Simulation summary

With HSE06 hybrid DFT, we obtain for the (10-10) facet of Mo2Zn [P-3m1, No. 164] (slab thickness = 7.7 Å) (remark: doubtful: it includes the strain energy of another functional's geometry) a surface energy of 3.2 J/m2.
Calculations on RuPt8 [I4/mmm, No. 139] with HSE06 hybrid DFT (remark: doubtful: it includes the strain energy of another functional's geometry) yield a formation energy of 0.0 eV/atom.
Calculations on YLuZr2Co2Ni2Al2 [Pmm2, No. 25] with BEEF-vdW (remark: doubtful: it includes the strain energy of another functional's geometry) yield an energy of mixing from YZrCoNiAl and LuZrCoNiAl in the Pmm2 structure of -0.926 meV/atom.
With rev-vdW-DF2, we obtain for a film, in (010) orientation, of CsRbTlBi (thickness ≈ 9 Å, indices referred to the ordered cell) a theoretical band gap of 0.0 eV.
Calculations on the (110) facet of Sr2MgSn [Fm-3m, No. 225] (slab thickness = 11.3 Å) with DFT (PBEsol) yield a surface energy of 0.6 J/m2.
Calculations on a strontium-on-barium substitution in BaTiBi3 [P63/mmc, No. 194] (1/6 substitution) with SevenNet-l3i5 (machine-learned potential) yield a substitution energy of 0.4 eV.
Calculations on an aluminum-on-silicon substitution (4-fold site) in Sr2Zn4GeSi3 [P-4m2, No. 115] (1/12 substitution) with HSE06 hybrid DFT (remark: doubtful) yield a density of states within about 0.4 eV of the Fermi level of 0.154 states/eV per atom.
Calculations on V2Cu3Au [Pm, No. 6] with PET-OMat-S (machine-learned potential) (remark: doubtful) yield an energy of mixing from VAu2 and VCu2 in the Cmcm structure of -6.498 meV/atom.
With HSE06+D3(BJ), we obtain for a neutral Ti-on-Hf antisite (site 2 of 3) in Hf3TiSSe7 [P3m1] (36-atom cell) a theoretical widest gap near the Fermi level of 0.661 eV and a theoretical gap between filled and empty levels of 0.661 eV.
Calculations on a 2D slab of HfTaSe2Te2 [Cm, No. 8] (2-layer slab) with HSE03 (remark: doubtful) yield a work function of 4.5 eV.
Calculations on Nb4MnMo [P2/m, No. 10] with r2SCAN meta-GGA yield a density of states within about 0.4 eV of the Fermi level of 0.663 states/eV per atom.
Calculations on a neutral Cr vacancy in K2SrCr2O8 [R-3m] (26-atom cell) with r2SCAN meta-GGA (remark: doubtful: the cell's symmetry or starting geometry may have kept it from a lower structure) yield a net spin moment of the cell of 6 μB and a largest spin moment on one atom of 1.505 μB.
Calculations on Mg5InY8Ga2 [P4/mmm, No. 123] (mid pair) with DFT-LDA (remark: doubtful: it includes the strain energy of another functional's geometry) yield an interaction energy of the pair (negative for attraction) of -0.013 eV.
With HSE06 hybrid DFT, we obtain for a neutral Ti-on-Ta antisite in Hf2TiTaN [P4/mmm] (30-atom cell, from the pure elements) (remark: doubtful: it includes the strain energy of another functional's geometry) a formation energy of 0.0 eV.
Calculations on a sheet of PdPS [Pbcn] (1 layer) with SCAN+rVV10 yield an ionization potential of 6.1 eV.
Calculations on a scandium-on-zirconium substitution in Ti2ZrMoC4 [R3m, No. 160] (1/4 substitution) with OFR2 yield a density of states within about 0.4 eV of the Fermi level of 0.260 states/eV per atom.
Calculations on the (010) facet of CuGa2AsSe2 [Cmc21, No. 36] (slab thickness = 10.3 Å) with r2SCAN meta-GGA yield a surface energy of 0.3 J/m2.
Calculations on a scandium-on-yttrium substitution in Y3MnAl3Si2 [P-62m, No. 189] (1/9 substitution) with r2SCAN meta-GGA (remark: not the ground state) yield a density of states within about 0.4 eV of the Fermi level of 0.411 states/eV per atom, a spin polarisation near the Fermi level of -21.04 %, a net spin moment of the cell of 6.787 μB and a largest spin moment on one atom of 2.867 μB.
Calculations on the (100) surface of CaMgSi2P4 [I-4] (6.3 Å film) with r2SCAN meta-GGA yield an electron affinity of 5.5 eV.
With HSE06 hybrid DFT, we obtain for the (100) facet of Ti5Cu [Cmmm, No. 65] (slab thickness = 4.0 Å) (remark: doubtful: it includes the strain energy of another functional's geometry) a surface energy of 1.7 J/m2.
Calculations on the (101) facet of Zr2Ge [I4/mcm, No. 140] (slab thickness = 8.3 Å) with r2SCAN meta-GGA yield a surface energy of 2.0 J/m2.
With r2SCAN meta-GGA, we obtain for B substituting for Si in Ag2CdSiSe2Te2 [C2] (1 in 4) a lattice constant a of 13.61 Å, a lattice constant b of 6.005 Å, a lattice constant c of 5.989 Å, a mean distance from the doped site to its 4 nearest neighbours of 2.197 Å and a change in volume per atom of -2.591 %.
Calculations on the (10-10) facet of Ir7Rh2 [P-31m, No. 162] (slab thickness = 8.1 Å) with BEEF-vdW yield a work function of 5.1 eV.
Calculations on a neutral silicon vacancy (site 4 of 6) in ordered Sn0.1Ge0.3Si0.6 [Cm, No. 8] (supercell size: 30 atoms) with r2SCAN meta-GGA (remark: doubtful: the moment doesn't fit the electron count, so bands are partly filled on this k-mesh) yield a net spin moment of the cell of 0.667 μB and a largest spin moment on one atom of 0.096 μB.